[r2SCAN] Zn3Hg2S5 (No. 8), Ga atom occupying a Zn lattice site (site 3 of 3), 1 in 9: lattice constant a = 13.14 Å, lattice constant b = 3.924 Å, lattice constant c = 9.830 Å, mean distance from the doped site to its 4 nearest neighbours = 2.317 Å, change in volume per atom = 1.426 %
[r2SCAN] Ga4In3ZnBa2 (No. 115), neutral vacant In site (4-fold site), 30-atom cell: density of states within about 0.4 eV of the Fermi level = 0.351 states/eV per atom
[r2SCAN] GaPt2Fe (No. 139), neutral Pt-on-Ga antisite defect, 32-atom cell: density of states within about 0.4 eV of the Fermi level = 0.497 states/eV per atom, spin polarisation near the Fermi level = -52.26 %, net spin moment of the cell = 28.75 μB, largest spin moment on one atom = 3.298 μB
[PET-OMat-S (machine-learned potential)] Ga4CoRu2Sc (No. 166), Fe atom occupying a Co lattice site, 1 in 4: substitution energy = 0.46 eV
[PBEsol] Ga2Co3V(101) surface (No. 123), 10.4 Å film: surface energy = 2.50 J/m²
[PBEsol] Sn2InNi3 (No. 191), Pb atom occupying an In lattice site, 1 in 6: substitution energy = 0.72 eV
[r²SCAN+D3(BJ)] MoTaS4 (No. 160), neutral vacant S site (site 2 of 4), 24-atom cell: density of states within about 0.4 eV of the Fermi level = 0.200 states/eV per atom
[MACE-MPA-0 (machine-learned potential)] Al6N5As (No. 157): volume = 12.2 Å³ per atom